First-principles data

Crystal	Space group	Case	Method	Result
Lu₄Bi₃Te (lutetium bismuth telluride)	No. 221	-	r2SCAN+rVV10	total magnetic moment per atom 0.00 μB per atom
Zn₃MnO₄ (zinc manganese oxide)	No. 156	-	r2SCAN+U	ΔEf -1.77 eV atom⁻¹
CuCoO₂ delafossite	-	-	r2SCAN+U+rVV10	D_calc 6.60 g/cm³; E_compound − E_competing phases -9 meV atom⁻¹
LaRu₂IrB₂ (lanthanum ruthenium iridium boride)	No. 65	-	r2SCAN	ΔEf -0.57 eV atom⁻¹
Ni₄BeSi (nickel beryllium silicide)	No. 12	(100) facet, spin polarisation off	r2SCAN	E_vac − EF 4.91 eV
NaSbSe2	R-3m	-	r2SCAN	average volume per atom 25.9 A^3/atom
KCrVO₃F₃	No. 19	temperature: 300	Boltzmann equation in PET-OMat, on a structure that the potential relaxed and DFT didn't	wave-like tunneling fraction of κL at 300 K from the Boltzmann transport equation with a machine learning potential 35.47 %; four-phonon scattering fraction for heat-carrying phonons at 300 K (BTE, MLIP) 9.7 %; mean free path above which phonons carry half of the heat at 300 K (Boltzmann transport, machine-learned potential) 2.6 nm; aa component of the lattice thermal conductivity tensor at 300 K (phonon Boltzmann equation, ML interatomic potential) 1.37 W/m·K; κph,b (300 K, MLIP + BTE) 1.71 W/m·K; lattice contribution to the c-axis thermal conductivity at 300 K from Boltzmann transport theory with a machine learning potential (MLP) 1.03 W/m·K
YScNbN3	P3m1	-	r2SCAN	D_calc 6.20 g/cm³; E_compound − E_competing phases 140 meV atom⁻¹; energy of cohesion 6.59 eV atom⁻¹; electronic density of states at the Fermi level N(EF) 0.21 per eV per atom